When the reaction B-O-H* + TiCl4 → B-O-TiCl3* + HCl (next cycle's ligand exchange; following O-H* + BCl3 → O-BCl2* + HCl and then O-BCl2* + H2O → O-BCl(OH)* + HCl and then O-BCl(OH)* + H2O → O-B(OH)2* + HCl; the grafted B is bonded to one O of the surface) on α-cristobalite SiO2(101) slab with 4.9 single Si–OH groups per square nanometer of surface (lateral cell size 1.63 nm²) is calculated with r2SCAN+rVV10 (remark: charges from the smooth valence density), the Bader atomic charge on the reacting O centre at the saddle point is -1.42 e, the Bader atomic charge on the reacting H centre at the saddle point is 0.50 e, the Bader atomic charge on the reacting Ti centre at the saddle point is 2.15 e and the Bader atomic charge on the reacting Cl centre at the saddle point is -0.51 e.